First-principles data

Task: estimate the LDA result for monoclinic As3 Ga6 P2 Sb1 (space group Cm) (remark: doubtful: it includes the strain energy of another functional's geometry).
Answer: energy of mixing from Ga6P5Sb and Ga6As5Sb in the Cm structure 17.46 meV/atom